Computed values

r²SCAN predicts that triclinic Mn₂Ta₂O₉ (P1) (remark: the magnetic order is undecided) has a magnetic moment of 0.46 μ_B/atom.

r²SCAN gives trigonal HgRu₂O₆ (P3̄1m) a mean atomic volume of 12.4 Å3/atom.

r²SCAN+rVV10 gives monoclinic KFeTaN₃ (Cc) a density of 5.88 g/cm3, an energy above the convex hull of competing phases of 85 meV per atom and a cohesive energy of the solid of 5.50 eV atom⁻¹.

r²SCAN gives orthorhombic NiBeP (Pnma) a modulus of elasticity in shear of 64 GPa and a tensile modulus of 169 GPa.

r²SCAN gives monoclinic Li₂SO₄·H₂O (P2₁) a computed minimum direct band gap of 6.48 eV.

r²SCAN+U predicts that triclinic AgNiF₆ (P1̄) has a computed band gap of 0.38 eV.

GGA-PBE predicts that MnTe2 (Pa-3) has an enthalpy of formation of -0.10 eV atom⁻¹. As measured, it has a formation enthalpy of -125.6 kJ/mol.

r²SCAN+U predicts that orthorhombic CsW₂O₆ (Imma) has a density of 7.14 g/cm3 and an energy above the convex hull of competing phases of -2 meV per atom.

r²SCAN+rVV10 gives orthorhombic KCaInSb₂ (Cmme) an enthalpy of formation of -0.63 eV atom⁻¹.

GGA-PBEsol predicts that triclinic K₃In₇Cl₁₀ (P1) has a mean atomic volume of 32.7 Å3/atom.

r²SCAN predicts that orthorhombic HoNiAl₂ (Cmcm) has a bulk modulus K of 101 GPa.

G₀W₀@r²SCAN gives α-YSF a min. Eg^dir (G0W0, r2SCAN start) of 2.95 eV and a minimum direct gap minus fundamental gap from G0W0 on top of r2SCAN of 0.00 eV.

r²SCAN+rVV10 predicts that rhombohedral LiCu₃BrCl₃ (R3m) has an enthalpy of formation of -0.88 eV atom⁻¹.

r²SCAN gives Cs3NaPb4 (Cmcm) a computed band gap of 0.77 eV.

HSE gives Na2C2O4 (P21/c) a high-frequency dielectric constant ε∞ of 2.19, a lowest optical phonon frequency at Γ of 62 cm^-1 and a highest zone-centre vibrational frequency including the LO shift of 1790 cm^-1.

r²SCAN+U predicts that KFeGeO4 (Cc) has a magnetic moment of 0.00 μ_B/atom.